Compound, Case, Functional, Remark, Result
amorphous indium-zinc oxide (1:2 In:Zn), "In atom (bonded to 5 O; 3.57 Å from the defect) at an O vacancy holding one H (charge -1; as H on metal; the missing O was bonded to 2 In and 2 Zn; nearest metals Zn at 1.9 Å, In at 2.1 Å, Zn at 2.4 Å, In at 2.5 Å and Zn at 2.9 Å)", HSE06 on r²SCAN geometries, "such values missed their lab check, which had only other elements; a learned potential made the glass; it may ionize in a larger cell; metals trap two of the electrons, and in HSE06 such forms are almost never as stable as charge +1; includes a lasting rearrangement of the glass; the sign means little, as η is near 1", ¹¹⁵In NMR quadrupolar coupling parameter C_Q 194 MHz
amorphous In-Ga oxide (In:Ga = 1:1), "In atom (bonded to 5 O; 3.40 Å from the defect) at an O vacancy (charge +2; the missing O was bonded to 2 In and 1 Ga; nearest metals In at 2.3 Å, In at 2.4 Å, Ga at 3.3 Å, In at 3.4 Å and In at 3.6 Å)", HSE06 on r²SCAN geometries, "such values missed their lab check, which had only other elements; a learned potential made the glass", ¹¹⁵In NMR quadrupolar coupling parameter C_Q 96 MHz
amorphous In-Ga-Zn oxide (In:Ga:Zn = 5:1:3), "In atom (neighbours O at 2.08, 2.11, 2.14, 2.17 and 2.21 Å; nearest metal Zn at 3.00 Å; 2.44 Å from the defect) at an O vacancy (charge +2; the missing O was bonded to 3 In and 1 Zn; nearest metals Zn at 2.2 Å, In at 2.4 Å, In at 2.5 Å, In at 2.6 Å and In at 3.0 Å)", r2SCAN, "such values missed their lab check, which had only other elements; a learned potential made the glass", ¹¹⁵In NMR quadrupolar coupling parameter C_Q 202 MHz; electric-field-gradient (EFG) asymmetry η 0.48
amorphous In-Ga oxide (In:Ga = 1:2), "In atom (bonded to 5 O at 2.05 to 2.25 Å), defect-free, quenched sample 4", LAK on r²SCAN geometries, "such values missed their lab check, which had only other elements; a learned potential made the glass", ¹¹⁵In NMR quadrupolar coupling parameter C_Q -154 MHz
amorphous indium-zinc oxide (2:1 In:Zn), "In atom (bonded to 5 O; to 6 O without the defect; 2.49 Å from the defect) at an O vacancy holding one H (charge -1; as H on metal; the missing O was bonded to 4 In; nearest metals In at 1.7 Å, In at 2.4 Å, In at 2.5 Å, In at 2.5 Å and Zn at 2.8 Å)", r2SCAN, "such values missed their lab check, which had only other elements; a learned potential made the glass; it may ionize in a larger cell; metals trap two of the electrons, and in HSE06 such forms are almost never as stable as charge +1; includes a lasting rearrangement of the glass", ¹¹⁵In NMR quadrupolar coupling parameter C_Q 287 MHz; electric-field-gradient (EFG) asymmetry η 0.56
amorphous indium-zinc oxide (1:1 In:Zn), "In atom (bonded to 6 O at 2.17 to 2.45 Å), defect-free, quenched sample 5", LAK on r²SCAN geometries, "such values missed their lab check, which had only other elements; a learned potential made the glass", ¹¹⁵In NMR quadrupolar coupling parameter C_Q -117 MHz
amorphous indium-zinc oxide (5:1 In:Zn), "In atom (bonded to 6 O at 2.06 to 2.61 Å), defect-free, quenched sample 5", LAK on r²SCAN geometries, "such values missed their lab check, which had only other elements; a learned potential made the glass", ¹¹⁵In NMR quadrupolar coupling parameter C_Q 333 MHz
amorphous indium-gallium oxide (3:1 In:Ga), "In atom (bonded to 6 O at 2.09 to 2.31 Å), defect-free, quenched sample 6", r²SCAN with semicore states, "such values missed their lab check, which had only other elements; a learned potential made the glass", ¹¹⁵In NMR quadrupolar coupling parameter C_Q 240 MHz
amorphous In-Ga-Zn-O (In:Ga:Zn = 3:2:1), "In atom (bonded to 5 O and 1 H; to 6 O without the defect; 2.24 Å from the defect) at an O vacancy holding two H (charge +2; as one H on metal and a hydroxyl; the missing O was bonded to 3 In and 1 Ga; nearest metals In at 2.1 Å, In at 2.2 Å, Ga at 2.4 Å, In at 2.4 Å and Ga at 3.7 Å)", LAK on r²SCAN geometries, "such values missed their lab check, which had only other elements; a learned potential made the glass", ¹¹⁵In NMR quadrupolar coupling parameter C_Q 279 MHz
amorphous In-Ga-Zn-O (In:Ga:Zn = 10:1:1), "In atom (bonded to 6 O; 3.57 Å from the defect) at an O vacancy with one H 3.3 Å away (charge -1; as H on metal; the missing O was bonded to 2 Ga and 1 Zn; the metals nearest to the vacant site are Ga at 1.6 Å, In at 2.0 Å, Ga at 2.2 Å, Zn at 3.3 Å and In at 3.7 Å)", r2SCAN, "such values missed their lab check, which had only other elements; a learned potential made the glass; it may ionize in a larger cell; metals trap two of the electrons, and in HSE06 such forms are almost never as stable as charge +1; includes a lasting rearrangement of the glass", ¹¹⁵In NMR quadrupolar coupling parameter C_Q 146 MHz; electric-field-gradient (EFG) asymmetry η 0.56
amorphous In-Ga-Zn-O (In:Ga:Zn = 2:1:1), "In atom (bonded to 4 O and 1 H; to 6 O without the defect; 1.97 Å from the defect) at an O vacancy holding two H (charge 0; as two H on metals; the missing O was bonded to 1 In, 2 Ga and 1 Zn; nearest metals Ga at 1.7 Å, Zn at 1.8 Å, In at 2.2 Å, Ga at 3.1 Å and In at 3.7 Å)", LAK on r²SCAN geometries, "such values missed their lab check, which had only other elements; a learned potential made the glass", ¹¹⁵In NMR quadrupolar coupling parameter C_Q 207 MHz
amorphous In-Ga-Zn-O (In:Ga:Zn = 4:1:1), "In atom (with a share of the trapped electrons; neighbours O at 2.14, 2.18, 2.19, 2.19 and 2.38 Å; nearest metal In at 2.79 Å; 2.05 Å from the defect) at an O vacancy (charge 0; the missing O was bonded to 4 In; nearest metals In at 2.0 Å, In at 2.1 Å, In at 2.5 Å, In at 2.7 Å and Ga at 3.4 Å)", HSE06 on r²SCAN geometries, "such values missed their lab check, which had only other elements; a learned potential made the glass", ¹¹⁵In NMR quadrupolar coupling parameter C_Q -89 MHz; electric-field-gradient (EFG) asymmetry η 0.68
In2O3 with an amorphous structure, "In atom (bonded to 5 O; 2.90 Å from the defect) at interstitial H (charge +1; as a hydroxyl; nearest metals In at 2.4 Å, In at 2.6 Å, In at 2.7 Å, In at 2.9 Å and In at 3.0 Å)", r2SCAN, "such values missed their lab check, which had only other elements; a learned potential made the glass; the sign means little, as η is near 1", ¹¹⁵In NMR quadrupolar coupling parameter C_Q -207 MHz; electric-field-gradient (EFG) asymmetry η 0.95
amorphous In-Ga-Zn-O (In:Ga:Zn = 5:1:6), "In atom (bonded to 6 O at 2.09 to 2.32 Å), defect-free, quenched sample 6", LAK on r²SCAN geometries, "such values missed their lab check, which had only other elements; a learned potential made the glass", ¹¹⁵In NMR quadrupolar coupling parameter C_Q -152 MHz
amorphous In-Ga-Zn-O (In:Ga:Zn = 1:1:2), "In atom (bonded to 5 O at 2.04 to 2.25 Å), defect-free, quenched sample 8", r²SCAN with semicore states, "such values missed their lab check, which had only other elements; a learned potential made the glass", ¹¹⁵In NMR quadrupolar coupling parameter C_Q 158 MHz
amorphous indium-gallium oxide (2:1 In:Ga), "In atom (bonded to 5 O and 1 H; to 5 O without the defect; 2.28 Å from the defect) at interstitial H (charge -1; as H on metal; nearest metals In at 1.9 Å, In at 2.0 Å, In at 2.3 Å, Ga at 3.2 Å and In at 3.3 Å)", HSE06 on r²SCAN geometries, "such values missed their lab check, which had only other elements; a learned potential made the glass; usually not the lowest form at this charge", ¹¹⁵In NMR quadrupolar coupling parameter C_Q 357 MHz
amorphous In-Ga-Zn-O (In:Ga:Zn = 2:1:2), "In atom (bonded to 5 O; 3.37 Å from the defect) at interstitial H (charge -1; as H on metal; nearest metals Zn at 1.6 Å, In at 2.1 Å, In at 2.6 Å, In at 3.0 Å and In at 3.4 Å)", HSE06 on r²SCAN geometries, "such values missed their lab check, which had only other elements; a learned potential made the glass; usually not the lowest form at this charge", ¹¹⁵In NMR quadrupolar coupling parameter C_Q 133 MHz
amorphous In-Ga-Zn-O (In:Ga:Zn = 3:1:1), "In atom (bonded to 5 O; 2.79 Å from the defect) at an O vacancy with one H 2.7 Å away (charge -1; as H on metal; the missing O was bonded to 4 In; the metals nearest to the vacant site are In at 1.9 Å, In at 2.3 Å, In at 2.6 Å, In at 2.7 Å and In at 2.8 Å)", HSE06 on r²SCAN geometries, "such values missed their lab check, which had only other elements; a learned potential made the glass; it may ionize in a larger cell; metals trap two of the electrons, and in HSE06 such forms are almost never as stable as charge +1", ¹¹⁵In NMR quadrupolar coupling parameter C_Q -233 MHz
amorphous indium-gallium oxide (1:5 In:Ga), "In atom (bonded to 5 O; 3.61 Å from the defect) at an O vacancy holding one H (charge -1; as H on metal; the missing O was bonded to 3 Ga; nearest metals Ga at 2.0 Å, Ga at 2.2 Å, Ga at 2.2 Å, Ga at 3.4 Å and In at 3.5 Å)", LAK on r²SCAN geometries, "such values missed their lab check, which had only other elements; a learned potential made the glass; it may ionize in a larger cell; metals trap two of the electrons, and in HSE06 such forms are almost never as stable as charge +1", ¹¹⁵In NMR quadrupolar coupling parameter C_Q -287 MHz
amorphous indium-zinc oxide (1:5 In:Zn), "In atom (bonded to 5 O; 3.38 Å from the defect) at an O vacancy with one H 2.7 Å away (charge -1; as H on metal; the missing O was bonded to 4 Zn; the metals nearest to the vacant site are Zn at 1.6 Å, Zn at 1.7 Å, Zn at 1.7 Å, Zn at 2.8 Å and Zn at 3.1 Å)", r2SCAN, "such values missed their lab check, which had only other elements; a learned potential made the glass; metals trap two of the electrons, and in HSE06 such forms are almost never as stable as charge +1", ¹¹⁵In NMR quadrupolar coupling parameter C_Q 368 MHz; electric-field-gradient (EFG) asymmetry η 0.83
amorphous indium-zinc oxide (1:3 In:Zn), "In atom (bonded to 4 O; to 5 O without the defect; 3.31 Å from the defect) at interstitial H (charge +1; as a hydroxyl; nearest metals Zn at 2.3 Å, Zn at 2.4 Å, Zn at 2.5 Å, Zn at 2.8 Å and In at 3.3 Å)", LAK on r²SCAN geometries, "such values missed their lab check, which had only other elements; a learned potential made the glass; includes a lasting rearrangement of the glass", ¹¹⁵In NMR quadrupolar coupling parameter C_Q -238 MHz
amorphous In-Ga-Zn-O (In:Ga:Zn = 1:4:1), "In atom (bonded to 6 O; 3.41 Å from the defect) at an O vacancy holding two H (charge +2; as one H on metal and a hydroxyl; the missing O was bonded to 2 Ga and 1 Zn; nearest metals Ga at 1.9 Å, Ga at 2.2 Å, Zn at 2.6 Å, Ga at 3.0 Å and Ga at 3.6 Å)", r2SCAN, "such values missed their lab check, which had only other elements; a learned potential made the glass", ¹¹⁵In NMR quadrupolar coupling parameter C_Q 202 MHz; electric-field-gradient (EFG) asymmetry η 0.65
amorphous In-Ga-Zn-O (In:Ga:Zn = 2:3:1), "In atom (bonded to 5 O at 2.11 to 2.19 Å), defect-free, quenched sample 6", r²SCAN with semicore states, "such values missed their lab check, which had only other elements; a learned potential made the glass", ¹¹⁵In NMR quadrupolar coupling parameter C_Q 354 MHz
amorphous In-Ga-Zn-O (In:Ga:Zn = 1:2:1), "In atom (bonded to 5 O and 1 H; to 6 O without the defect; 1.85 Å from the defect) at an O vacancy with one H 2.3 Å away (charge -1; as H on metal; the missing O was bonded to 1 In, 2 Ga and 1 Zn; the metals nearest to the vacant site are Ga at 1.6 Å, In at 1.7 Å, Ga at 2.5 Å, Zn at 2.6 Å and In at 3.7 Å)", HSE06 on r²SCAN geometries, "such values missed their lab check, which had only other elements; a learned potential made the glass; metals trap two of the electrons, and in HSE06 such forms are almost never as stable as charge +1", ¹¹⁵In NMR quadrupolar coupling parameter C_Q 300 MHz